DFT results

According to r²SCAN+rVV10, a single Mg atom on free-standing graphene with an N-doped divacancy (4 rim C atoms replaced by N) (remark: not checked against measurements; the atom falls into the opening, which then holds it; leaving the opening costs more) has a through-plane migration barrier across the sheet from the landing site of 0.00 eV.